First-principles data

shorted metal-ferroelectric-metal structure of Pca2_1 Hf0.5Zr0.5O2(001) with Mo(110) as top and bottom electrodes, t = 8 cation layers, ordered alloy, bcc Mo strained to film, monodomain, abrupt interfaces, P = 0 for cubic fluorite, +1/2 O per outermost cation at top interface, P up (toward top)
functional: HSE06 band edges on the r²SCAN+rVV10 line-up
remark: this method missed its lab check
electron barrier Φ_e at the interface with negative bound polarization charge: 2.02 eV
φ_Bn at the interface where P points from the film into the electrode: 1.92 eV
hole barrier Φ_h at the interface with negative bound polarization charge: 3.75 eV
hole barrier height for polarization directed toward the interface: 3.85 eV

adsorbed Ag5 cluster on otherwise adsorbate-free wurtzite ZnO(10-10), lowest-energy structure found, unreacted with the surface
functional: rev-vdW-DF2
remark: the same calculation in r2SCAN+rVV10 missed its lab check
−E_form per atom of the adsorbed cluster, relative to isolated adatoms (positive = stable): 0.83 eV
dissociation energy for loss of one atom as an isolated adatom: 0.99 eV
excess energy per atom relative to the bulk metal: 0.79 eV
per-atom atomization energy of the supported cluster, to free atoms and the bare surface: 1.98 eV
energy required to break up into separate 3- and 2-atom clusters on the surface: 0.71 eV

amorphous InGaZnO4 with 6.9 OH per nm², surface O atom (bonded to H and Ga, and to Hf of the adsorbate; 0.8 Å above the adsorbate-free surface's top heavy atom) beside the adsorbed product of the step O-H* + HfCl4 → O-HfCl3* + HCl, coverage 0.86 per nm²
functional: r²SCAN+rVV10
remark: one small patch, and a learned potential made the glass; the surface is metastable, as it has a lower form; the product may have lower forms
interatomic distance between bonded O and H atoms: 0.96 Å
interatomic distance between bonded O and Ga atoms: 1.91 Å
d(O–Hf_ads): 2.13 Å

amorphous In-Ga-Zn oxide (In:Ga:Zn = 2:1:3), O atom (bonded to 2 In, 1 Ga and 1 Zn at 1.93 to 2.27 Å), defect-free, quenched sample 1
functional: r2SCAN
remark: such values missed their lab check; a learned potential made the glass
¹⁷O quadrupole coupling C_Q (eQV_zz/h): -2.44 MHz
η (EFG): 0.30

F at the coincidence interface of Ir(111) with two sheets of graphene, one solute atom per 0.83 nm², matched at 13:16 surface cells, rotated by 13.9°, graphene strained by -0.5% and -0.5%
functional: RPBE+D4
remark: the same calculation in r2SCAN missed its lab check; an idealized interface, with no sites tried inside the graphene
per-solute change in Griffith work of fracture with the solute retained on the graphene surface (Rice-Wang theory, negative if embrittling): 0.67 eV

alpha-Al2O3 (R-3c), As-on-O substitution (As(O)), in the q = +1 charge state
functional: r2SCAN
q_Bader(O) for one atom 2.8 Å from the defect center: -1.69 e
q_Bader(O) for one atom 2.9 Å from the defect center: -1.67 e
mean QTAIM charge q(O) of 4 atoms 3.0 Å from the centre of the defect: -1.67 e
q_Bader(Al) for one atom 3.1 Å from the defect center: 2.51 e
q_Bader(O) for one atom 3.3 Å from the defect center: -1.68 e
q_Bader(Al) for one atom 4.3 Å from the defect center: 2.50 e

In3AlAs4 (P-43m), interstitial Si, an ordered alloy
functional: r²SCAN+rVV10 with HSE06 band edges
remark: a charge may not be stable; a lower state may be missing; the guest may have taken a host atom's site; a further charge may be stable
highest thermodynamically stable charge state: 4 e

the gas-phase addition WOF4 + HI → W(OH)F4I
functional: r²SCAN-D4//ωB97X-D3(BJ)
remark: not checked against measurements
enthalpy of reaction at 298 K: 2.8 kJ mol⁻¹

unsupported 8-cation-layer (011) slab cleaved from ferroelectric o-HfO2 (Pca21), polar axis [001], coverage of 3 H2O per 37 Å² on each face, with 1 H⁺ per 37 Å² shifted from the positive face to the negative face
functional: r²SCAN+rVV10
remark: not checked against measurements; some molecules are loosely bound and turn easily; sensitive to the arrangement of H; the k-mesh can miss a band edge
ionization potential (IP) on the positive-polarization side: 6.50 eV
ionisation energy I of the surface with negative bound charge: 6.58 eV
electron affinity (positive polarization face): 1.50 eV
electron affinity χ of the negatively poled surface: 1.58 eV
calculated energy band gap (counting any surface states): 5.00 eV

Si(100)-(2×1), with one OH and one H on each dimer, and every OH on the same side of the row, band of the antisymmetric C-H stretch of CH3 bonded to Si (6 modes per cell) at the reacting site after the step O-H* + SiMe3(NMe2) → O-SiMe3* + HNMe2, 1.2 nm² cell
functional: rev-vdW-DF2
remark: the product may have lower forms
harmonic vibrational frequency (intensity-weighted average): 3005 cm^-1

isolated system of one neutral nickel atom and one neutral selenium atom, lowest state found, E_int/V_nn, with V_nn the nuclear repulsion energy
functional: scalar-relativistic r²SCAN
remark: not checked against measurements
V(r)/[Z₁Z₂e²/(4πε₀r)] at a separation of 2 Å: -0.000509

cubic Mo (Im-3m), kink in the [1-11]-oriented step on the (110) surface, non-reconstructed (13 11 -4) vicinal model, 9.0 Å between kinks, 9.2 Å terraces
functional: PBEsol
drop in kink creation energy on geometry optimisation: 164 meV
number of extra broken bonds per kink relative to the straight step (3.25 Å cutoff): 1.33

dissociation of adsorbed CH3N into adsorbed CH3 and N on the Al/Rh-terminated RhAl(110) surface
functional: RPBE//rev-vdW-DF2
activation energy from the adsorbed reactant: 2.10 eV

amorphous SiO2 of ordinary density, built by bond switching, reaction Si-O + NH3 → Si-NH2 + H-O of one molecule with one Si-O bond, at one 1.64 Å bond picked for a low product, with the attacked Si bonded to 4 O, and the leaving O to 2 Si at an angle of 143° to the bond
functional: PBE0-D3(BJ) on r²SCAN+rVV10 geometries
remark: not checked against measurements; the glass is a bond-switching model
E(pre-reaction complex) − E(empty glass) − E(free molecule): -0.41 eV

fourth transition state in the aqueous cleavage of the Si-O bond of Si(OSiH3)F2-OSiH3 (a cluster model of SiO2) by HO2⁻ (keeping its O-O bond), 3 further explicit waters, etchant at 1 mol/L, associative path; at this point: Si-O breaks
functional: B3LYP-D4/C-PCM
Si–O(leaving group) distance: 2.440 Å
magnitude of the imaginary wavenumber: 56 cm^-1

gas-phase dissociative ionization e⁻ + SnH3(OMe) → SnH2(OMe) + H⁺ + 2 e⁻
functional: r²SCAN-D4//ωB97X-D3(BJ)
remark: not checked against measurements
thermodynamic energy threshold E_thr at 0 K: 16.59 eV

reaction between adsorbed TiBr4 and adsorbed H giving adsorbed TiBr3 and adsorbed HBr on Si-terminated C49-TiSi2(021) (indexed with a < c < b)
functional: rev-vdW-DF2
remark: this method missed its lab check; probably too high; only an estimate, as no saddle converged
ΔE‡ from the separately adsorbed reactants: 0.72 eV

surface reaction NH2(a) → NH(a) + H(a) on Rh(111) at a pre-existing NH coverage of 6.0 nm⁻², supercell area of 1.01 nm²
functional: rev-vdW-DF2
transition-state N–H bond length for the bond being broken: 1.34 Å
TS imaginary mode frequency with a frozen slab (absolute value): 1207 cm^-1
transition-state net Bader charge of the adsorbate: -0.42 e
zero-point vibrational energy correction to the forward reaction barrier: -0.23 eV

TaF5 on the Al-terminated (110) surface of Al3Ta
functional: rev-vdW-DF2
adsorption-induced change in zero-point energy: 0.02 eV
q_ads (Bader): -2.31 e
work function change upon adsorption at one adsorbate per 1.4 nm²: 0.30 eV
upper end of the adsorbate's harmonic vibrational spectrum: 581 cm^-1

clean bixbyite In2O3(111), ligand transfer O* + SF4 → O-SF3* + F*, which hands F to a top In atom (originally bonded to 5 O), 1.78 nm² supercell
functional: RPBE//r²SCAN+rVV10
remark: not checked against measurements; other bonds change too; the ligand ends on another atom
E(product) − E(separated reactants): -1.55 eV

bare Ru(0001) surface, reaction [C4H9S]* + Ti(NMe2)4 → NMe2* + [C4H9S]Ti(NMe2)3 (Ti(NMe2)4 = tetrakis(dimethylamido)titanium) at a full inhibitor layer of butanethiol (bound by BuSH → C4H9S* + ½ H2; 5.7 per nm²), less one molecule per cell,, 1.57 nm² slab cell, gas phase at 10 Pa
functional: transition-state theory on rev-vdW-DF2//r²SCAN+rVV10
remark: not checked against measurements; from a constrained structure, not a true saddle; with estimated vibrations
log10 k_fwd (k_fwd in s⁻¹, adsorbed reactant) at 250 °C: -33.3

C (Fd-3m), N on C's site next to interstitial C, in its lowest form at each charge
functional: HSE06
minimum principal component of the elastic dipole tensor for q = 0 (positive = expansive): 11.8 eV
middle principal value of the elastic dipole tensor P_ij at q = 0 (positive = expands the crystal): 13.8 eV
largest principal value of the elastic dipole tensor in charge state 0 (positive for lattice expansion): 59.7 eV

Mo(CO)6/β-Si3N4(0001) adsorption system with site densities of 6.0 per nm² for NH2 and 6.0 per nm² for NH, non-dissociative adsorption, θ = 0.67 nm⁻²
functional: RPBE-D3//r²SCAN+rVV10
remark: not checked against measurements
adsorption energy (negative if bound): -0.42 eV

*Al(C2H5)2 + *ScBr3 → *Al(C2H5)2Br + *ScBr2 on the mixed Al/Sc-terminated Al3Sc(111) surface
functional: rev-vdW-DF2
remark: this method puts whole depositions too far uphill
reaction energy with each species adsorbed separately: 0.81 eV

reaction Cu(hfac)2* → Cu(CF3C(O)CC(CF3)O)(hfac)* + H* on Al-terminated θ-CuAl2(001) precovered with 0.5 hfac per nm², 1.83 nm² cell, hfac: hexafluoroacetylacetonate
functional: harmonic transition-state theory on RPBE//rev-vdW-DF2
remark: an adsorbed state may be short-lived; it may split as it lands; the surface itself rearranges; may be too fast, as any rise to the separated fragments isn't counted
log₁₀ of the forward rate constant k_f (s⁻¹) at 200 °C: -10.7
log₁₀ of the forward rate constant k_f (s⁻¹) at 300 °C: -6.5
log₁₀ of the forward rate constant k_f (s⁻¹) at 400 °C: -3.5

W native oxide, modeled as a-WO3 with 4.1 OH/nm², tetrakis(dimethylamido)hafnium adsorbed on a full inhibitor layer of acetic acid (bound by AcOH + OH* → C2H3O2* + H2O; 3.4 per nm²), less one molecule per cell,, surface cell area 1.46 nm²
functional: HSE06-D3(BJ)//r²SCAN+rVV10
remark: not checked against measurements; one patch of a glass that a learned potential made
molecular adsorption energy (negative if bound): -1.45 eV

stepped 4H-SiC(000-1) surface with bilayer steps, H-terminated except at the reaction site, reaction C3H8(g) → CH(CH3)2* + H* (dissociative adsorption; CH(CH3)2 goes to the Si atom and H to the C atom) at an atom of a step's edge and a top atom bonded to it (bare Si and bare C), 2.62 nm² supercell
functional: transition-state theory on HSE06-D3(BJ)//r²SCAN+rVV10
remark: r2SCAN+rVV10 missed its lab check on barriers
log k (base 10, s⁻¹) referenced to the adsorbed state, T = 1100 °C: 7.8
log k (base 10, s⁻¹) referenced to the adsorbed state, T = 1350 °C: 8.6

amorphous indium gallium zinc oxide with an atomic ratio of In:Ga:Zn = 3:1:2, O atom (bonded to 3 In and 1 Zn; 3.82 Å from the defect) at an O vacancy holding one H (charge +1; as H on metal; the missing O was bonded to 3 In and 1 Zn; nearest metals Zn at 1.8 Å, In at 2.1 Å, In at 2.5 Å, In at 2.6 Å and Zn at 3.6 Å)
functional: r2SCAN
remark: such values missed their lab check; a learned potential made the glass
¹⁷O quadrupole coupling C_Q (eQV_zz/h): 1.69 MHz
η (EFG): 0.58

RhH(PF3)4* + H* → Rh(PF3)4* + H2* on Si-terminated RhSi(011) (MnP-type, b < a < c)
functional: RPBE//rev-vdW-DF2
remark: this method puts whole depositions too far uphill
reaction energy with each species adsorbed separately: 0.80 eV

interstitial N2 in amorphous In-Zn-O (In:Zn = 5:1), next to a void, where at charge 0 it settles as molecular N2, both N atoms lacking metal bonds, Fermi level at the bottom of the conduction band, N2 gas as the reference state
functional: HISS
remark: a learned potential made the glass; not checked against measurements; without dispersion; one site in one model
formation energy in charge state 0: 0.66 eV

gaseous MnI(CO)⁺, sextet, cation of: carbonyliodomanganese
functional: ωB97X-D3(BJ)
zero-point vibrational energy: 0.216 eV
min. harmonic vib. freq.: 30 cm^-1
highest vibrational frequency in the harmonic approximation: 2364 cm^-1

the gas-phase reaction VO(OiPr)3 + H2O → VO(OH)(OiPr)2 + iPrOH
functional: PBE0-D3(BJ)
absolute value of the TS imaginary frequency: 870 cm^-1
length of the O-H bond being cleaved at the first-order saddle point: 1.234 Å
length of the V-O bond being cleaved at the first-order saddle point: 2.016 Å
transition-state O-H bond length (bond being formed): 1.158 Å
transition-state V-O bond length (bond being formed): 2.047 Å